Calculated properties

the third intermediate in the aqueous cleavage of the Ti-N bond of Ti(OOH)(OH)2-NHTi(OH)3 (a cluster model of titanium nitride in peroxide) by H2O2 (keeping its O-O bond), 3 further explicit waters, etchant at 1 mol/L, a path on which the metal first binds the new group; at this point: with the bond whole and a new group other than water on the metal by ωB97M-V/SMD//B3LYP-D4 -> WBI(Ti–N_leaving) 0.47, IAO partial charge of the central Ti 1.40 e, leaving-nitrogen IAO charge -0.95 e